Computed values

r2SCAN with spin–orbit coupling gives Cu3TaTe4 (P-43m) (remark: The undoped crystal's own electrons and holes change the coefficient by 10 μV/K or more up to 10¹⁸ per cm³ at 900 K, and the second set's often at heavier doping and lower temperature too. Those values hang on the gap, and on giving electrons and holes the same relaxation time. r2SCAN usually makes a gap too narrow. HSE06 gives these bands a gap of 1.58 eV) a Seebeck coefficient at zero doping and 600 K with 1/τ(E) ∝ DOS(E) of 867 uV/K and a Seebeck coefficient at zero doping and 900 K with 1/τ(E) ∝ DOS(E) of 561 uV/K.
HSE06 with spin–orbit coupling gives electrons in La2AgCuO2S2 (P-4m2) an absolute Seebeck coefficient S(T = 900 K) at doping level N = 1e+18 cm⁻³ of -520 uV/K, an absolute Seebeck coefficient S(T = 900 K) at doping level N = 1e+19 cm⁻³ of -324 uV/K and an absolute Seebeck coefficient S(T = 900 K) at doping level N = 1e+20 cm⁻³ of -147 uV/K.